First-principles data

1. spinel MgGa2O4, +1% (001) biaxial strain: GGA-PBE E_strain 1.174 meV per atom, half-trace of the in-plane stress tensor (compression negative) 1.857 GPa
2. Ge9Si7 in Pm, +1.2% biaxial strain in the (100) plane: GGA-PBEsol E_strain 3.414 meV per atom, half-trace of the in-plane stress tensor (compression negative) 2.091 GPa
3. tetragonal Cs2CdPbBr6 in P4/mmm, +3% biaxial strain parallel to (100), zero out-of-plane strain: PET-MAD-S 1.6 (machine-learned potential) E_strain 11.01 meV per atom, half-trace of the in-plane stress tensor (compression negative) 1.420 GPa
4. tetragonal TiMoN in I41md, +0.8% (001) biaxial strain: SevenNet-l3i5 (machine-learned potential) E_strain 2.100 meV per atom, half-trace of the in-plane stress tensor (compression negative) 3.349 GPa
5. trigonal ZrSnSe4 in P-3m1, +2% (0001) biaxial strain: PBE+D3(BJ) E_strain 7.305 meV per atom, half-trace of the in-plane stress tensor (compression negative) 2.403 GPa
6. orthorhombic Cu2AuAg in Pmm2, -1% (001) biaxial strain: EAM (force field) E_strain 1.495 meV per atom, half-trace of the in-plane stress tensor (compression negative) -1.636 GPa
7. rhombohedral Pb2SeTe in R-3m, +0.5% (0001) biaxial strain: PET-OMat-S (machine-learned potential) E_strain 0.226 meV per atom, half-trace of the in-plane stress tensor (compression negative) 0.236 GPa
8. cubic TiO2 in Fd-3m, +1.2% (001) biaxial strain: Buckingham (force field) E_strain 0.639 meV per atom, half-trace of the in-plane stress tensor (compression negative) 0.338 GPa
9. monoclinic GeSi3O8 in C2, +1% (001) biaxial strain: rigid-ion Morse (force field) E_strain 0.333 meV per atom, half-trace of the in-plane stress tensor (compression negative) 0.315 GPa
10. hexagonal Pd2Ge in P-62m, +3% biaxial strain parallel to (0001), zero out-of-plane strain: PET-OMAD-S (machine-learned potential) E_strain 28.00 meV per atom, half-trace of the in-plane stress tensor (compression negative) 9.506 GPa
11. monoclinic Hf2ZrTiO8 in P2, uniaxial strain ε = -0.8% along [001]: GGA-PBE E_strain 0.309 meV per atom, axial stress under uniaxial loading (tensile positive) -0.796 GPa
12. stannite Cu2HgSiTe4, -3.6% biaxial strain parallel to (001), zero out-of-plane strain: MACE-MPA-0 (machine-learned potential) E_strain 25.85 meV per atom, half-trace of the in-plane stress tensor (compression negative) -4.326 GPa
13. InS, sheet, +1.5% uniaxial strain in its plane, at right angles to a shortest lattice vector: GGA-PBE E_strain 1.190 meV per atom, σ_2D (uniaxial, tensile positive) 0.781 N/m
14. rhombohedral Mg5Zn2O7 in R-3m, uniaxial strain ε = +3% along [11-20]: SevenNet-l3i5 (machine-learned potential) E_strain 5.758 meV per atom, axial stress under uniaxial loading (tensile positive) 6.174 GPa
15. rhombohedral Zn2SnSiO6 in R3, +3% biaxial strain parallel to (0001), zero out-of-plane strain: MACE-MPA-0+D3(BJ) (machine-learned potential) E_strain 24.49 meV per atom, half-trace of the in-plane stress tensor (compression negative) 11.63 GPa
16. rhombohedral LaFeO3 in R-3c, -4.5% biaxial strain in the (0001) plane, other dimensions held: CHGNet 0.3.0 (machine-learned potential) E_strain 63.73 meV per atom, half-trace of the in-plane stress tensor (compression negative) -21.73 GPa
17. trigonal Al2InGa3As6 in P31m, +1.6% biaxial strain parallel to (0001), zero out-of-plane strain: GFN1-xTB (tight binding) E_strain 4.962 meV per atom, half-trace of the in-plane stress tensor (compression negative) 2.014 GPa
18. rhombohedral HfZrCSe in R3m, +1.2% (0001) biaxial strain: SevenNet-0 (machine-learned potential) E_strain 3.547 meV per atom, half-trace of the in-plane stress tensor (compression negative) 2.855 GPa
19. SnO, sheet, -1.5% uniaxial strain along a shortest lattice vector: GGA-PBEsol E_strain -0.135 meV per atom, σ_2D (uniaxial, tensile positive) 0.073 N/m
20. monoclinic ZnSiO3 in Cm, +1% (001) biaxial strain: GGA-PBEsol E_strain 1.572 meV per atom, half-trace of the in-plane stress tensor (compression negative) 2.829 GPa
21. Al5P2As3 in R3m, +0.5% biaxial strain in the (0001) plane: PET-OMat-S (machine-learned potential) E_strain 0.529 meV per atom, half-trace of the in-plane stress tensor (compression negative) 0.775 GPa
22. monoclinic PtPdNi2Si4 in Pm, +1.2% (100) biaxial strain: PET-OMat-S (machine-learned potential) E_strain 2.368 meV per atom, half-trace of the in-plane stress tensor (compression negative) 2.303 GPa
23. monoclinic FePtNi2 in P2/m, +0.75% (010) biaxial strain: MACE-MPA-0 (machine-learned potential) E_strain 1.161 meV per atom, half-trace of the in-plane stress tensor (compression negative) 1.920 GPa
24. cubic BaTiO3 in Pm-3m, -1.6% biaxial strain in the (001) plane: GGA-PBE E_strain 7.225 meV per atom, half-trace of the in-plane stress tensor (compression negative) -5.436 GPa